Calculated properties

Calculations on rhombohedral V₃AlO₆ (space group R3) with PW91 yield a magnetization M of 0.20 Bohr magnetons per atom.
Calculations on Zr2Nb2CrC5 (space group R-3m) with DFT (PBE) (remark: doubtful) yield a DOS within ~0.2 eV of EF of 0.596 states/eV per atom.
With r²SCAN+D3(BJ), we obtain for monoclinic RuO₄ (space group C2/c) (+1.5% biaxial strain in the (100) plane, other dimensions held) an electron effective mass of 2.41 m_e.
Calculations on orthorhombic ordered Sn₀.₂Si₀.₈C (space group Imm2) with mBJ (remark: doubtful) yield a hole effective mass mh* harmonically averaged over directions of 0.641 m_e.